| formula | space group | system | theory | remark | surface energy [J/m2] |
|---|---|---|---|---|---|
| Ru3Al2Si | Cmmm | (010) surface | DFT (r2SCAN) | - | 2.44 |
| LaPt12 | I4/mmm | (101)-oriented surface | DFT (r2SCAN) | - | 1.38 |
| LuNiIn2 | Cmcm | (112) surface, no spin | DFT (r2SCAN) | - | 1.16 |
| RuIr2Ge7 | I4/mmm | (110)-oriented surface | DFT (r2SCAN) | - | 1.24 |
| CaCo2Pt2 | I4/mmm | (103)-oriented surface | DFT (r2SCAN) | - | 1.20 |
| Mg8Zn8Sn8Ge8AsN31 | P1 | (001)-oriented surface | DFT (r2SCAN) | - | 1.57 |
| AgCu2PSe4 | I-4 | (101)-oriented surface | r2SCAN+rVV10 | - | 0.40 |
| CaCoGe3 | Pm-3n | (211)-oriented surface, spin polarisation off | DFT (r2SCAN) | - | 1.04 |
| Na3CuCdMo3O12 | Ia-3 | (110)-oriented surface | DFT (r2SCAN) | perhaps lowered by a distortion | 0.58 |
| MnFe2Co3 | P-3m1 | (10-10) surface | DFT (r2SCAN) | - | 2.82 |
| Zn4In6Se13 | I-43m | (110)-oriented surface | DFT (r2SCAN) | perhaps lowered by a distortion | 0.19 |
| Ta2In2C | P63/mmc | (0001)-oriented surface | DFT (r2SCAN) | - | 1.13 |
| Li2BeSiO4 | I-42m | (110) surface | r2SCAN+rVV10 | may be polar | 2.77 |
| Al3BC3 | Imm2 | (112)-oriented surface | DFT (r2SCAN) | perhaps lowered by a distortion | 1.61 |
| KTlCS3 | Cc | (100)-oriented surface | r2SCAN+rVV10 | - | 0.24 |
| AgCr2Se4 | R-3m | (01-15)-oriented surface | DFT (r2SCAN) | - | 0.43 |
| In2GaN3 | P61 | (10-10)-oriented surface | DFT (r2SCAN) | - | 1.61 |
| VNiPt | Cmcm | (131)-oriented surface | DFT (r2SCAN) | - | 2.05 |
| Cu6CdAl8ThO24 | Pm-3 | (210)-oriented surface | DFT (r2SCAN) | may be polar | 1.88 |
| BaNi2P4 | Cccm | (001)-oriented surface, spin polarisation off | DFT-PBEsol | - | 0.76 |
| La11Al12O35 | Amm2 | (211)-oriented surface | DFT (r2SCAN) | - | 1.47 |
| K2Zr4O3N3 | P-3m1 | (0001)-oriented surface | DFT (r2SCAN) | - | 0.48 |
| Ti3Si2 | P4/mbm | (111)-oriented surface | DFT (r2SCAN) | - | 2.26 |
| Tm3AlO6 | P21/c | (11-2)-oriented surface | DFT (r2SCAN) | - | 1.38 |
| cubic perovskite BaNbO3 | - | (211)-oriented surface | r2SCAN+rVV10 | - | 1.75 |
| FeCo2Si3 | Cmmm | (010)-oriented surface | DFT (r2SCAN) | - | 1.36 |
| Zr6GeSi | P-4 | (100)-oriented surface | DFT (r2SCAN) | - | 1.85 |
| Fe6Ga | R-3m | (02-27)-oriented surface | DFT (r2SCAN) | - | 2.32 |
| Sc4Zr2Cu8Be12Zn3 | C2/m | (10-1) surface | DFT (r2SCAN) | - | 2.02 |
| Mg2Ni2Ta2O9 | P-3c1 | (10-11) surface | r2SCAN+U | - | 1.32 |
| BeSiAsP | Cc | (20-1) surface | DFT (r2SCAN) | - | 1.10 |
| Mg2Zr5Ta2N10 | R-3m | (0001)-oriented surface | DFT (r2SCAN) | - | 0.05 |